[r²SCAN] Sc2HfTiP4 in P2/m, no. 10: partial DOS of Sc 3d states at E_F per eV and Sc atom = 0.40, partial DOS of Hf 5d states at E_F per eV and Hf atom = 0.60, partial DOS of Ti 3d states at E_F per eV and Ti atom = 1.65, partial DOS of P 3p states at E_F per eV and P atom = 0.11